We ran rev-vdW-DF2 on rock-salt vanadium(IV) carbide (space group #225) (-2% (001) biaxial strain) and found that its density of states within about 0.2 eV of the Fermi energy is 0.537 states/eV per atom, its mean Fermi velocity ⟨vF⟩ is 4.856 10⁵ m/s, its strain-induced change in total energy is 17.98 meV per atom and its mean in-plane stress (negative in compression) is -17.06 GPa.